MgCd3Te4 (space group Pmm2) was studied in HSE06 hybrid DFT, where its theoretical E_gap equals 1.92 eV.
KAgSe (space group P4/nmm) was studied in DFT-LDA, where its theoretical E_gap equals 0.26 eV.
Within HSE06 hybrid DFT, CrCu3Te4 (space group P-43m) is found to have a theoretical E_gap of 0.00 eV.
Within GGA-PBEsol, Sc2InGaN4 (space group Amm2) is found to have a theoretical E_gap of 1.50 eV.
NaAgLiSb (space group P63mc) (+1% biaxial strain in the (0001) plane) was studied in PBEsol0, where its theoretical E_gap equals 1.06 eV.
LaO2 (space group Amm2) was studied in MS0, where its theoretical E_gap equals 2.88 eV.
Within HSE06 hybrid DFT, zinc-blende GaSb (space group F-43m) is found to have a theoretical E_gap of 0.68 eV. In the lab, it shows a band gap of 0.73 eV (zinc blende, 300 K, direct).
Within HSE06 hybrid DFT, In2Ga2AlAs5 (space group I-4m2) is found to have a theoretical E_gap of 1.10 eV.
Within HSE12, 1T-HfSe2 (space group P-3m1) is found to have a theoretical E_gap of 1.42 eV. Experimentally, it has a band gap of 1.1 eV.
Ca2Si (space group Fm-3m) (uniaxially strained by +3% along [001]) was studied in r2SCAN meta-GGA, where its theoretical E_gap equals 0.67 eV. Experiment gives unstrained Ca2Si (Pnma) a band gap of 0.9 eV (298 K).
Within HSE06 hybrid DFT, In4AsP3 (space group Pm-3m) (uniaxially strained by +2% along [110]) is found to have a theoretical E_gap of 0.00 eV.
Within PBEsol+SOC, HfTiAl2 (space group P4/mmm) is found to have a theoretical E_gap of 0.00 eV.
Within MS1, RuPdGa2 (space group P4/mmm) is found to have a theoretical E_gap of 0.00 eV.
CrCo2 (space group Immm) was studied in HSE06 hybrid DFT (remark: doubtful: the cell isn't fully relaxed), where its theoretical E_gap equals 0.00 eV.
B4N2PAs (space group P3m1) (strained +0.75% in shear between [11-20] and [0001]) was studied in r2SCAN meta-GGA, where its theoretical E_gap equals 0.00 eV.
Within PBEsol+SOC, ZrAuGa (space group F-43m) (uniaxially strained by +1.5% along [001]) is found to have a theoretical E_gap of 0.35 eV.